1. zinc-blende silicon carbide, Ir replacing C, charge +1, no free-carrier scattering, 1e20 defects/cm³: r²SCAN + T-matrix and Boltzmann transport (remark: this method missed its lab check on dopants that give free carriers; the defect's scattering is probably a little low) average inverse relaxation time for phonon-defect scattering at 2 THz (force-constant change ΔK only) 0.10 ns⁻¹, average inverse relaxation time for phonon-defect scattering at 3 THz (force-constant change ΔK only) 0.56 ns⁻¹, average inverse relaxation time for phonon-defect scattering at 4 THz (force-constant change ΔK only) 2.2 ns⁻¹, average inverse relaxation time for phonon-defect scattering at 6 THz (force-constant change ΔK only) 100 ns⁻¹, average inverse relaxation time for phonon-defect scattering at 8 THz (force-constant change ΔK only) 120 ns⁻¹, average inverse relaxation time for phonon-defect scattering at 12 THz (force-constant change ΔK only) 92 ns⁻¹